The (100) surface of IrCo [Pnma] (9.1 Å film) was studied in HISS (remark: doubtful: it includes the strain energy of another functional's geometry), where its surface formation energy equals 1.44 J/m^2.
The (110) surface of Ca2YAg [P4mm] (7.7 Å film) was studied in optB88-vdW (remark: doubtful: it includes the strain energy of another functional's geometry), where its surface formation energy equals 0.69 J/m^2.
RuCo6(10-11) [R-3] (film 12.4 angstroms in thickness) was studied in HSE06 (remark: doubtful: it includes the strain energy of another functional's geometry), where its surface formation energy equals 2.11 J/m^2.
ZnMoF6(11-20) [R-3] (film 5.2 angstroms in thickness) was studied in HSE12s (remark: doubtful: it includes the strain energy of another functional's geometry), where its surface formation energy equals 0.50 J/m^2.
The (010) surface of Ca2NiC2 [P-3m1] (6.6 Å film) was studied in HSE06 (remark: doubtful: it includes the strain energy of another functional's geometry), where its surface formation energy equals 0.61 J/m^2.
Zr2Ni4ZnAl(10-10) [P-3m1] (film 10.5 angstroms in thickness) was studied in LDA (remark: doubtful: it includes the strain energy of another functional's geometry), where its surface formation energy equals 2.68 J/m^2.
Rh3PtAl4(110) [P4/mmm] (film 6.2 angstroms in thickness) was studied in r2SCAN, where its surface formation energy equals 1.89 J/m^2.
Within vdW-DF2, SrSnS2(100) [P21/m] (film 8.4 angstroms in thickness) (remark: doubtful: it includes the strain energy of another functional's geometry) is found to have a surface formation energy of 0.44 J/m^2.
Hf2N(001) [Pnnm] (film 9.6 angstroms in thickness) was studied in HSE06 (remark: doubtful: it includes the strain energy of another functional's geometry), where its surface formation energy equals 2.52 J/m^2.
Within LDA, the (100) surface of α-V2O5 [Pmmn] (3.5 Å film) (remark: doubtful: it includes the strain energy of another functional's geometry) is found to have a surface formation energy of 0.58 J/m^2.
beta-BiFeO3(100) [Pnma] (film 11.1 angstroms in thickness) was studied in r2SCAN (remark: not the ground state), where its surface formation energy equals 0.72 J/m^2.
BaPdAg2(11-20) [R-3m] (film 4.6 angstroms in thickness) was studied in LDA (remark: doubtful: it includes the strain energy of another functional's geometry), where its surface formation energy equals 1.07 J/m^2.
Sr2VN3(001) [C2/c] (film 12.2 angstroms in thickness) was studied in r2SCAN, where its surface formation energy equals 1.04 J/m^2.
BaIr2As2(100) [I4/mmm] (film 8.1 angstroms in thickness) was studied in HISS+SOC (remark: doubtful: it includes the strain energy of another functional's geometry), where its surface formation energy equals 0.84 J/m^2.
Within vdW-DF3-opt1, VCoNi2Si5(010) [Imm2] (film 7.6 angstroms in thickness) (remark: doubtful: it includes the strain energy of another functional's geometry) is found to have a surface formation energy of 1.88 J/m^2.
LiCrSe2(11-20) [R-3m] (film 14.6 angstroms in thickness) was studied in HISS (remark: doubtful: it includes the strain energy of another functional's geometry), where its surface formation energy equals 0.89 J/m^2.
Within PET-OMat-S (machine-learned potential), CsZnAs(010) [C2/m] (film 6.3 angstroms in thickness) is found to have a surface formation energy of 0.28 J/m^2.
Within LDA, YScGa(100) [P4/nmm] (film 10.6 angstroms in thickness) (remark: doubtful: it includes the strain energy of another functional's geometry) is found to have a surface formation energy of 1.42 J/m^2.
Within PET-OMat-S (machine-learned potential), AuGeP2(110) [I-42d] (film 3.9 angstroms in thickness) is found to have a surface formation energy of 0.51 J/m^2.
MgTaIrZn(110) [F-43m] (film 4.4 angstroms in thickness) was studied in MACE-MPA-0 (machine-learned potential), where its surface formation energy equals 1.21 J/m^2.
ordered CdS0.6Se0.4(100) [Imm2] (film 8.4 angstroms in thickness) was studied in Stillinger-Weber (force field), where its surface formation energy equals 0.85 J/m^2.
SrMg2Rh(11-20) [R3m] (film 9.2 angstroms in thickness) was studied in r2SCAN+SOC (remark: doubtful: it includes the strain energy of another functional's geometry), where its surface formation energy equals 0.77 J/m^2.
Within PBEsol, FrKI2(10-10) [R-3m] (film 12.0 angstroms in thickness) is found to have a surface formation energy of 0.21 J/m^2.
cementite-type Cr3C(010) (film 16.5 angstroms in thickness) was studied in HSE06 (remark: doubtful: it includes the strain energy of another functional's geometry), where its surface formation energy equals 3.71 J/m^2.